Computed values

bare (100) face of TiN, reaction APTES → C9H22NO3Si* + H* (by N-H scission, with the H going to the surface's N; APTES = (3-aminopropyl)triethoxysilane), 1.16 nm² supercell, gas pressure 10 Pa / transition-state theory on rev-vdW-DF2//r²SCAN+rVV10 (remark: this method missed its lab check on sticking probabilities; crowded by its periodic images; with estimated vibrations) / log10 of the forward rate constant from the adsorbed state (s⁻¹) at 250 °C 1.6
InGaZnO4 (amorphous), O atom (bonded to 1 In, 2 Ga and 1 Zn; 2.92 Å from the defect) at an O vacancy (charge 0; the missing O was bonded to 2 In and 2 Ga; nearest metals In at 1.6 Å, Ga at 2.0 Å, Ga at 2.4 Å, In at 2.6 Å and Zn at 2.9 Å) / LAK on r²SCAN geometries (remark: such values missed their lab check; a learned potential made the glass) / ¹⁷O NMR quadrupolar coupling parameter C_Q -3.42 MHz
rhombohedral perovskite lanthanum aluminium oxide, B hopping between interstitial positions, path: the lowest for long-range travel within one plane, charge +3 / DFT-r2SCAN (remark: not checked against measurements) / diffusion energy barrier 1.73 eV
wurtzite GaN with Sc on 16.7% of the cation sites, (0001) film at -3% biaxial strain, one quasi-random Ga40Sc8N48 cell, lowest unconstrained path found for polarization reversal in 48 formula units / r²SCAN+rVV10 / V‡ per cation site 23.20 Å³ / c/a ratio at the transition state 1.734 / calculated energy gap (at the transition state) 2.7 eV